First-principles data

Within PBEsol ΔSCF on r2SCAN geometries, a complex of Se on a lattice site and a Cl interstitial defect in Si (silicon) (charge +1, atom: Cl with 1 Si at 2.06 Å, part of the defect) (remark: such values missed their lab check, which had only other elements; one k-point can split like atoms by about 0.3 eV) is found to have a Cl 2p core-level binding energy shift relative to interstitial Cl in charge state +1 of -1.17 eV.